First-principles data

PBEsol gives ordered K0.5Na0.5CrSe2 (C2/m, no. 12) (alternating spin-up and spin-down (010) planes) a mass density of 4.701 g/cm^3 and a mean nearest-neighbour (NN) spacing of 2.656 Å. PBE+U gives Co6VO8 (R-3m, no. 166) a maximum spin magnetic moment on a single atom of 2.670 μB. GW (G₀W₀@PBE) gives BaTiO3 (Amm2, no. 38) (under uniaxial strain of +3% in the [010] direction) a theoretical direct gap E_g,dir of 4.543 eV. As measured, unstrained BaTiO3 (P4mm) has a smallest direct gap of 3.05 eV (298 K, optical absorption). PBEsol predicts that Mg2ZrTiO6 (P4/mmm) has a mean atomic volume of 12.4 Å^3/atom.